Q: What does PET-OMat-S (machine-learned potential) give for Ga4TeSe2S in Cm?
A: The cell volume per atom is 25 Å³ per atom.

Task: estimate the PBE+D3(BJ) result for BiTaTe$_2$Se$_2$ in P3m1, No. 156.
Answer: density ρ 8.531 g cm⁻³, mean nearest-neighbour distance 2.823 Å, length of lattice vector a 3.631 Å, unit cell dimension c 13.69 Å and mean distance between the tellurium site and the 3 closest atoms 3.043 Å

Q: What does revPBE give for TiTa in Pm-3m, No. 221 (remark: doubtful: it includes the strain energy of another functional's geometry)?
A: The energy per atom referenced to the P3m1 structure is -23.95 meV atom⁻¹.

Q: What does MACE-MPA-0 (machine-learned potential) give for CoZnTe$_2$ in R3m, No. 160 (ε_[1-100] = -3%, uniaxial)?
A: The cell volume per atom is 26 Å³ per atom.